Calculated properties

Formula; Symmetry; Method; Result
Na₃Cd₂SbS₆; C2/m, No. 12; r²SCAN; "nearest neighbours (Sb–S) 2.52 Å; nearest neighbours (Cd–S) 2.71 Å; nearest neighbours (Na–S) 2.83 Å"
FrIBr2; R-3m; r²SCAN+rVV10; "nearest neighbours (I–Br) 2.71 Å; nearest neighbours (Fr–Br) 3.73 Å"
Mn₂RhIr₆; C2/m, No. 12; r²SCAN; resistivity times mean free path along worst axis 15.1 ×10⁻¹⁶ Ω m²
Li₃V₂O₂(PO₄)₂; P1̄, No. 2; r²SCAN+U; "other spins edge below the valence band top 2.16 eV; other spins edge above the conduction band bottom 1.06 eV"
ScPtSi2; Cmcm; r²SCAN; "nearest neighbours (Pt–Si) 2.34 Å; nearest neighbours (Si–Si) 2.34 Å; nearest neighbours (Sc–Si) 2.88 Å"
TlCdMnBr₅; C2/c, No. 15; r²SCAN+U+rVV10; "band centre from the valence band top (filled shells, Mn 3d) -2.95 eV; electrons per atom (filled shells, Br 4p) 5.6; band centre from the valence band top (filled shells, Br 4p) -1.63 eV"
Nb₃Cl₇; Cmce, No. 64; r²SCAN; "bulk over shear modulus 1.22; longitudinal sound speed 3.42 km/s; transverse sound speed 2.14 km/s; mean sound speed 2.36 km/s; Debye temperature 244 K; minimum lattice thermal conductivity 0.52 W/(m K)"
Mn₃Cr₂V(PO₄)₆; P1, No. 1; r²SCAN+U; "elastic constant (C11) 194 GPa; elastic constant (C12) 106 GPa; elastic constant (C13) 111 GPa; elastic constant (C22) 226 GPa; elastic constant (C23) 110 GPa; elastic constant (C33) 227 GPa"
La₃Rh₉B₂As; P3̄m1, No. 164; r²SCAN; "absorption of a small sphere in water (400 to 700 nm) 13 μm²/μm³; absorption of a small sphere in water (700 to 1350 nm) 3.1 μm²/μm³"
LiZrIrGe; F4̄3m, No. 216; r²SCAN; formation energy -0.83 eV per atom
Ta₂WMo₆; C2/m, No. 12; r²SCAN; "colour CIELAB (L*) 81; colour CIELAB (a*) 1; colour CIELAB (b*) 0.00; colour CIELAB (C*) 1"
Ag₃PuCl₆; R3̄, No. 148; r²SCAN+U; "mean Bader charge (Ag) 0.64 e; mean Bader charge (Pu) 2.05 e; mean Bader charge (Cl) -0.66 e"